crystal, space group, case, functional, remark, highest optical phonon frequency at Γ [cm^-1]
scheelite-type HfGeO₄, -, -1.2% axial strain in the [100] direction, PBEsol, without LO-TO splitting, 778
MgSc₂GeO₆, P3̄m1, ε_biax = +1.6% in the (0001) plane, SevenNet-l3i5 (machine-learned potential), without LO-TO splitting, 744